DFT results

formula  theory  electron barrier [eV]
Pt$_3$Sn(111)–CaWO$_4$(112) (scheelite structure) interface  r2SCAN+rVV10 with HSE06 band edges  1.87